| compound | space group | system | functional | result |
|---|---|---|---|---|
| Cu2ZnSiSeS3 | P1 | temperature: 300 | r²SCAN | lattice thermal conductivity in its best direction at 300 K by the Boltzmann equation in r2SCAN 5.55 W/(m K); mean lattice thermal conductivity with one isotope of each element at 300 K by the Boltzmann equation in r2SCAN 5.42 W/(m K); share of the heat-carrying phonons' scattering that is by four-phonon collisions at 300 K by the Boltzmann equation in r2SCAN 10.5 %; free path beyond which half of the heat is carried at 300 K by the Boltzmann equation in r2SCAN 133.0 nm; lattice thermal conductivity along a at 300 K by the Boltzmann equation in r2SCAN 5.25 W/(m K); lattice thermal conductivity along b at 300 K by the Boltzmann equation in r2SCAN 5.46 W/(m K) |
| Cd3SeTe2 | Cc | - | r²SCAN | lattice thermal conductivity in its best direction at 300 K by the Boltzmann equation in r2SCAN 4.31 W/(m K) |
| AgInTe3Zn | I-42d | temperature: 300 | r²SCAN | lattice thermal conductivity in its best direction at 300 K by the Boltzmann equation in r2SCAN 2.35 W/(m K); mean lattice thermal conductivity with one isotope of each element at 300 K by the Boltzmann equation in r2SCAN 2.21 W/(m K); share of the heat-carrying phonons' scattering that is by four-phonon collisions at 300 K by the Boltzmann equation in r2SCAN 20.9 %; free path beyond which half of the heat is carried at 300 K by the Boltzmann equation in r2SCAN 120.0 nm; lattice thermal conductivity along a at 300 K by the Boltzmann equation in r2SCAN 2.35 W/(m K); lattice thermal conductivity along b at 300 K by the Boltzmann equation in r2SCAN 2.35 W/(m K) |
| O4SnZr | P2/c | temperature: 300 | r²SCAN | lattice thermal conductivity in its best direction at 300 K by the Boltzmann equation in r2SCAN 14.12 W/(m K); mean lattice thermal conductivity with one isotope of each element at 300 K by the Boltzmann equation in r2SCAN 12.60 W/(m K); share of the heat-carrying phonons' scattering that is by four-phonon collisions at 300 K by the Boltzmann equation in r2SCAN 2.6 %; free path beyond which half of the heat is carried at 300 K by the Boltzmann equation in r2SCAN 46.8 nm; lattice thermal conductivity along a at 300 K by the Boltzmann equation in r2SCAN 13.83 W/(m K); lattice thermal conductivity along b at 300 K by the Boltzmann equation in r2SCAN 10.02 W/(m K) |
| ZnSeO3 | Pnma | - | r²SCAN | lattice thermal conductivity in its best direction at 300 K by the Boltzmann equation in r2SCAN 2.19 W/(m K) |
| HgTe4Zn3 | I-42m | temperature: 300 | r²SCAN | lattice thermal conductivity in its best direction at 300 K by the Boltzmann equation in r2SCAN 2.94 W/(m K); mean lattice thermal conductivity with one isotope of each element at 300 K by the Boltzmann equation in r2SCAN 2.87 W/(m K); share of the heat-carrying phonons' scattering that is by four-phonon collisions at 300 K by the Boltzmann equation in r2SCAN 22.0 %; free path beyond which half of the heat is carried at 300 K by the Boltzmann equation in r2SCAN 73.9 nm; lattice thermal conductivity along a at 300 K by the Boltzmann equation in r2SCAN 2.94 W/(m K); lattice thermal conductivity along b at 300 K by the Boltzmann equation in r2SCAN 2.94 W/(m K) |
| PrHfSbO6 | P312 | - | r²SCAN | lattice thermal conductivity in its best direction at 300 K by the Boltzmann equation in r2SCAN 6.93 W/(m K) |
| As4Ge2MgZn | I-4 | - | r2SCAN+rVV10 | lattice thermal conductivity in its best direction at 300 K by the Boltzmann equation in r2SCAN 14.12 W/(m K) |
| As2BaCa2O8 | R-3 | - | r²SCAN | lattice thermal conductivity in its best direction at 300 K by the Boltzmann equation in r2SCAN 2.22 W/(m K) |
| NdTe3Tm | Pnma | - | r2SCAN+rVV10 | lattice thermal conductivity in its best direction at 300 K by the Boltzmann equation in r2SCAN 1.35 W/(m K) |
| diamond-cubic Ge | - | - | r²SCAN | lattice thermal conductivity in its best direction at 300 K by the Boltzmann equation in r2SCAN 62.24 W/(m K); rise in the lattice thermal conductivity in r2SCAN at 300 K with one isotope of each element 13.6 % |
| BaCdSbF | P4/nmm | - | r²SCAN | lattice thermal conductivity in its best direction at 300 K by the Boltzmann equation in r2SCAN 2.46 W/(m K); rise in the lattice thermal conductivity in r2SCAN at 300 K with one isotope of each element 0.28 % |
| Cu2Ga2S3Se | C2 | - | r²SCAN | lattice thermal conductivity in its best direction at 300 K by the Boltzmann equation in r2SCAN 10.03 W/(m K) |
| Cu2SSe2Zr | C2/m | - | r²SCAN | lattice thermal conductivity in its best direction at 300 K by the Boltzmann equation in r2SCAN 2.07 W/(m K) |
| Ga4Sb2SnTe | I-42m | - | r²SCAN | lattice thermal conductivity in its best direction at 300 K by the Boltzmann equation in r2SCAN 14.06 W/(m K) |
| 2H-AgCoO2 | P63/mmc | - | r²SCAN | lattice thermal conductivity in its best direction at 300 K by the Boltzmann equation in r2SCAN 93.09 W/(m K) |
| As4BeSi2Zn | I-4 | - | r²SCAN | lattice thermal conductivity in its best direction at 300 K by the Boltzmann equation in r2SCAN 40.42 W/(m K) |
| Bi2OS2 | C2/m | - | r2SCAN+rVV10 | lattice thermal conductivity in its best direction at 300 K by the Boltzmann equation in r2SCAN 4.55 W/(m K) |
| GeMg2N4Sn | I-42m | - | r²SCAN | lattice thermal conductivity in its best direction at 300 K by the Boltzmann equation in r2SCAN 61.04 W/(m K) |
| Mg3S2Se | C2/c | temperature: 300 | r²SCAN | lattice thermal conductivity in its best direction at 300 K by the Boltzmann equation in r2SCAN 5.38 W/(m K); mean lattice thermal conductivity with one isotope of each element at 300 K by the Boltzmann equation in r2SCAN 4.87 W/(m K); share of the heat-carrying phonons' scattering that is by four-phonon collisions at 300 K by the Boltzmann equation in r2SCAN 8.8 %; free path beyond which half of the heat is carried at 300 K by the Boltzmann equation in r2SCAN 38.2 nm; lattice thermal conductivity along a at 300 K by the Boltzmann equation in r2SCAN 5.06 W/(m K); lattice thermal conductivity along b at 300 K by the Boltzmann equation in r2SCAN 4.50 W/(m K) |
| La2O5Sn | P2_1/c | - | r²SCAN | lattice thermal conductivity in its best direction at 300 K by the Boltzmann equation in r2SCAN 3.22 W/(m K) |
| CaMgNbO6Sm | Pc | - | r²SCAN | lattice thermal conductivity in its best direction at 300 K by the Boltzmann equation in r2SCAN 3.65 W/(m K); rise in the lattice thermal conductivity in r2SCAN at 300 K with one isotope of each element 0.87 % |
| rhombohedral AlBiO3 | R3c | - | r2SCAN+rVV10 | lattice thermal conductivity in its best direction at 300 K by the Boltzmann equation in r2SCAN 5.43 W/(m K); rise in the lattice thermal conductivity in r2SCAN with dispersion forces at 300 K with one isotope of each element 0.02 % |
| AlLiTe2 | I-42d | - | r2SCAN+rVV10 | lattice thermal conductivity in its best direction at 300 K by the Boltzmann equation in r2SCAN 7.55 W/(m K) |